Simulation summary

Task: estimate the HSE06 hybrid DFT result for Ni5In2 (Cccm) (-1.5% biaxial strain in the (001) plane).
Answer: calculated electronic band gap 0.00 eV

Task: estimate the TPSS result for ScGe3S6H3 (R3m).
Answer: calculated electronic band gap 1.39 eV